Compound  Symmetry  System  Functional  Density of states within about 0.2 eV of the Fermi level [states/eV per atom]
strontium copper arsenide SrCu₂As₂  I4/mmm  -  r2SCAN meta-GGA  0.344
palladium niobium telluride PdNb₂Te₆  -  sheet  DFT (PBEsol)  0.303
ZrTiSi4  Amm2  -  DFT (PBEsol)  0.232
2H-niobium(IV) telluride  P6₃/mmc  -  DFT-LDA  1.041